With r2SCAN+rVV10, we obtain for a freestanding Hf$_{0.5}$Zr$_{0.5}$O$_2$ membrane with (101) faces and 8 cation layers, derived from the polar oIII polymorph (Pca2_1) (polar axis c, Hf and Zr in alternate planes, with 3 HCl taken up on each face per 37 Å² cell) (remark: not checked against measurements; it may have no barrier to the lower form; only metastable) a mean M–(μ_1-H$_2$O) distance on the P+ side of 2.16 Å and an average Bader charge of H$_2$O coordinated to 1 cation on the positively polarized surface of 0.05 e.

With r2SCAN+rVV10, we obtain for a free-standing (011) film of 8 cation layers cut from polar orthorhombic (Pca21) ZrO2 (polar axis c, with 3 HCl taken up on each face per 38 Å² cell) (remark: not checked against measurements; it may have no barrier to the lower form; only metastable) a mean M–(μ_1-H$_2$O) distance on the P+ side of 2.17 Å and an average Bader charge of H$_2$O coordinated to 1 cation on the positively polarized surface of -0.01 e.